DFT results

Crystal & Space group & Functional & Remark & Energy relative to the I4/m ordering [meV/atom] \\
\hline
ordered SrHf$_{0.5}$Zr$_{0.5}$O$_3$ & P4/mcc & PBE & - & 0.103 \\
ordered SrZr$_{0.5}$Ti$_{0.5}$O$_3$ & P4/mbm & PBE+U & doubtful: it includes the strain energy of another functional's geometry & 6.596 \\
Sr$_2$MgWO$_6$ & P4/mcc & PBE & - & 94.81 \\